Simulation summary

Crystal & Case & Theory & Remark & Mole fraction in the saturated vapor at a total pressure of 1 Torr \\
\hline
gaseous CuC3F5O2 in the saturated vapor over solid Cu4(C3F5O2)4 (C3F5O2 has SMILES O=C([O-])C(F)(F)C(F)(F)F) & molecular crystal, P-1, Z = 2 (primitive cell), ordered model of the disordered structure & r²SCAN+rVV10//rev-vdW-DF2 & the same calculation in rev-vdW-DF2 missed its lab check on differences between like compounds; melting and decomposition are ignored; the crystal's bond lengths may be wrong, to judge by measurements; a very soft mode may overstate the entropy and pressure & 3.8e-11 \\
gaseous Ga2(C7H10F6NO2)2(Me)4 in the saturated vapor over solid Ga2(C7H10F6NO2)2(Me)4 (C7H10F6NO2 has SMILES COCCNCC([O-])(C(F)(F)F)C(F)(F)F) & molecular crystal, space group P21/c, 2 formula units per primitive cell, hypothetical packing copied from the In analogue & rev-vdW-DF2 & this method missed its lab check on differences between like compounds; melting and decomposition are ignored; this method overstates metal-organics' vapor pressures, on average over tenfold; the molecule's bonds changed as the crystal relaxed, so its structure may be wrong; the molecule's bonding changes as it leaves the crystal; this functional's sublimation energies depend on the pseudopotentials & 7.4e-09 \\